## Mn-doped SiGe (F-43m, 3.7×10²⁰ cm⁻³, 1.56% of Ge sites substituted), ordered alloy phase, periodic dopants in the neutral charge state, undoped r2SCAN lattice vectors, spin-orbit effects omitted
TASK on r2SCAN geometries results
remark: not checked against measurements; its carriers are neither clearly free nor bound
total magnetic moment per dopant: 3.08 Bohr magnetons
local spin moment m_Mn: 3.79 Bohr magnetons
spin moment on the atoms adjacent to Mn: -0.40 Bohr magnetons